Simulation summary

LDA+U gives tetragonal zircon BiVO4 ([001] axis strained by +4.5%, remaining dimensions unchanged) a theoretical lowest direct band-gap energy E_dir of 2.853 eV.
HSE06 hybrid DFT gives half-Heusler NbRuSb (F-43m) a theoretical lowest direct band-gap energy E_dir of 2.362 eV.